Simulation summary

Within PBE0-D3(BJ)//ωB97X-D3(BJ), the protonolysis reaction GeH₄(g) + CH₃SH(g) → GeH₃SCH₃(g) + H₂(g) (remark: the same calculation in ωB97M-V missed its lab check on activation energies) is found to have a H(TS) − H(separated reactants) at 298 K on the singlet (S = 0) surface of 191.6 kJ/mol.
the gas-phase protolysis Sn(CH3)3I + HI → Sn(CH3)2I2 + CH4 was studied in PBE0-D3(BJ)//ωB97X-D3(BJ) (remark: the same calculation in ωB97M-V missed its lab check on activation energies), where its H(TS) − H(separated reactants) at 298 K on the singlet (S = 0) surface equals 64.0 kJ/mol.
Within r²SCAN-D4//ωB97X-D3(BJ), the oxidative addition reaction MoCl₄ + H₂S → MoH(SH)Cl₄ in the gas phase (remark: the same calculation in ωB97M-V missed its lab check on activation energies) is found to have an activation enthalpy at 298 K relative to the separated reactants on the triplet surface of 202.9 kJ/mol.
Within CCSD(T)//ωB97X-D3(BJ), the gas-phase protolysis SiH3N(CH3)2 + HN(CH3)2 → SiH2(N(CH3)2)2 + H2 (remark: the same calculation in ωB97M-V missed its lab check on activation energies) is found to have a H(TS) − H(separated reactants) at 298 K on the singlet (S = 0) surface of 122.9 kJ/mol.
the gas-phase protolysis Al(CH3)(OH)2 + H2O → Al(OH)3 + CH4 was studied in r²SCAN-D4//ωB97X-D3(BJ) (remark: the same calculation in ωB97M-V missed its lab check on activation energies), where its H(TS) − H(separated reactants) at 298 K on the singlet (S = 0) surface equals -22.6 kJ/mol.
Within r²SCAN-D4//ωB97X-D3(BJ), the gas-phase protolysis MoOCl3 + HCOOH → MoO(HCOO)Cl2 + HCl (remark: the same calculation in ωB97M-V missed its lab check on activation energies) is found to have an enthalpic barrier at 298 K from infinitely separated reactants along the doublet reaction path of -15.7 kJ/mol.
Within CCSD(T)//ωB97X-D3(BJ), the gas-phase protolysis InCp + CH3C(O)OH → In(CH3C(O)O) + CpH (remark: the same calculation in ωB97M-V missed its lab check on activation energies; its basis overbinds saddles with such heavy atoms, so the barrier is probably too low) is found to have a H(TS) − H(separated reactants) at 298 K on the singlet (S = 0) surface of 56.6 kJ/mol.
Within PBE0-D3(BJ)//ωB97X-D3(BJ), the gas-phase silylation reaction Ti(CH₃)Cl₃ + SiHCl₃ → Ti(SiCl₃)(CH₃)Cl₂ + HCl (remark: not checked against measurements) is found to have a H(TS) − H(separated reactants) at 298 K on the singlet (S = 0) surface of 170.9 kJ/mol.
Within r²SCAN-D4//ωB97X-D3(BJ), the protonolysis reaction IrF₆(g) + CH₃SH(g) → Ir(CH₃S)F₅(g) + HF(g) (remark: the same calculation in ωB97M-V missed its lab check on activation energies; strong spin-orbit coupling is left out) is found to have an enthalpic barrier at 298 K from infinitely separated reactants along the doublet reaction path of 61.1 kJ/mol.
Within ωB97M-V//ωB97X-D3(BJ), the gas-phase reaction Hf(N(CH3)2)3Cp + cyclo[CH2SiH2CH2SiH2] → Hf(CH2SiH2CH2SiH2(cyclo[CHCHCHCHCH]))(N(CH3)2)3 (second reactant: a molecular model of a carbosilane ring of two Si; surface modeled: a low-k organosilicate) (remark: not checked against measurements; another of the model's groups binds in the highest saddle, which may lie too low) is found to have a H(TS) − H(separated reactants) at 298 K on the singlet (S = 0) surface of 194.1 kJ/mol.
Within PBE0-D3(BJ)//ωB97X-D3(BJ), the protonolysis reaction WCl₆(g) + PH₃(g) → W(PH₂)Cl₅(g) + HCl(g) (remark: the same calculation in ωB97M-V missed its lab check on activation energies) is found to have a H(TS) − H(separated reactants) at 298 K on the singlet (S = 0) surface of 110.7 kJ/mol.
Within CCSD(T)//ωB97X-D3(BJ), the protonolysis reaction TiFI₃(g) + HF(g) → TiF₂I₂(g) + HI(g) (remark: the same calculation in ωB97M-V missed its lab check on activation energies; its basis overbinds saddles with such heavy atoms, so the barrier is probably too low) is found to have a H(TS) − H(separated reactants) at 298 K on the singlet (S = 0) surface of 41.3 kJ/mol.
the gas-phase oxidative addition Rh(EtCp)(CO) + H2O → RhH(EtCp)(OH)(CO) was studied in PW6B95-D3(BJ)//ωB97X-D3(BJ) (remark: the same calculation in ωB97M-V missed its lab check on activation energies), where its H(TS) − H(separated reactants) at 298 K on the singlet (S = 0) surface equals 19.5 kJ/mol.
the gas-phase protolysis Ru(acac)2(CO)2 + N2H4 → Ru(NH2NH)(acac)(CO)2 + Hacac (Hacac: acetylacetone (enol), acac: acetylacetonate) was studied in r²SCAN-D4//ωB97X-D3(BJ) (remark: the same calculation in ωB97M-V missed its lab check on activation energies), where its H(TS) − H(separated reactants) at 298 K on the singlet (S = 0) surface equals 75.8 kJ/mol.
CpNiNO + CH₃OH → Ni(CH₃O)(NO) + CpH (gas phase) was studied in PBE0-D3(BJ)//ωB97X-D3(BJ) (remark: the same calculation in ωB97M-V missed its lab check on activation energies; the saddle lies below the separated products; spin-contaminated), where its H(TS) − H(separated reactants) at 298 K on the singlet (S = 0) surface equals 95.6 kJ/mol.
Within r²SCAN-D4//ωB97X-D3(BJ), the protonolysis reaction Sn(CH₃)F₃(g) + HF(g) → SnF₄(g) + CH₄(g) (remark: the same calculation in ωB97M-V missed its lab check on activation energies) is found to have a H(TS) − H(separated reactants) at 298 K on the singlet (S = 0) surface of 93.0 kJ/mol.